| Compound | Case | Method | Remark | ΔBE_final(N 1s) vs. substrate peak [eV] |
|---|---|---|---|---|
| AlN(0001), with NH2 on three in four of the top Al atoms and NH3 on the rest | surface N atom (bonded to 2 H and N; accepting an H bond from N, donating an H bond to F; 1.1 Å above the adsorbate-free surface's top heavy atom) beside reacted F2 (split into HF (with H from the slab, with no bond to the surface) and F (on Al)), coverage 1.00 per nm² | r2SCAN ΔSCF on r2SCAN+rVV10 geometries | its lab check passed, but had no case like this; the slab has an unscreened polarization field; other products may be lower | 1.47 |